Calculated properties

Formula  Symmetry  Method  Remark  Magnetic moment [μB per atom]  experiment
tetragonal Al2BiSb  I-42d  HSE06+D3  -  0.00  -
rhombohedral Cu3Si2  R-3m  r²SCAN  -  0.00  -
monoclinic BaPt2Bi2  P2_1/m  r²SCAN  -  0.00  -
monoclinic K2SnSe2  P2_1/c  r2SCAN+rVV10  -  0.00  -
Mg3Pd4Sb  R-3m  r²SCAN  -  0.00  -
tetragonal Nb3Ni2  I4/mmm  r²SCAN  -  0.00  -
K2C2  I41/acd  r2SCAN+rVV10  -  0.00  -
hexagonal YFeCo3B  P6/mmm  r²SCAN  -  0.00  saturation moment per atom 0.717 μB
monoclinic Y5NiS4  C2/m  r²SCAN  -  0.00  -
tetragonal Nb4Au  I4/m  r²SCAN  -  0.00  -
orthorhombic Al7ZrTa16O48  Fmmm  r²SCAN  -  0.01  -
Sc8MgTi9B36  R-3m  r²SCAN  -  0.00  -
cubic ScAl26P27  F-43m  B3LYP  -  0.00  -
SrLaZnRuO6  P21  r²SCAN  -  0.00  -
Fe3GaN  R-3m  r²SCAN  -  0.00  -
orthorhombic Cu3PSe2S2  Pmn2_1  r²SCAN  -  0.00  -
monoclinic NaTl7S8O24F8  Cm  HSE06  -  0.00  -
monoclinic Na2Pb3S4  C2/m  r2SCAN+rVV10  -  0.00  -
yttrium monoaluminate perovskite  -  HSE06  -  0.00  -
triclinic La17YSc6O36  P1  HSE06  -  0.00  -
orthorhombic BaPbTi2O6  Amm2  r²SCAN  -  0.00  -
rhombohedral Be15VS16  R3m  r²SCAN  the magnetic order is undecided  0.09  -
tetragonal RaSr3Ti4O12  I4mm  r2SCAN+rVV10  -  0.00  -
rhombohedral ScHf4N5  R-3m  r2SCAN+rVV10  -  0.00  -